1. CaSSeSn (No. 25): PBEsol ΔE$_f$ -1.3 eV atom⁻¹
2. Al$_2$BaGe$_2$O$_8$ (No. 147): PBEsol ΔE$_f$ -2.5 eV atom⁻¹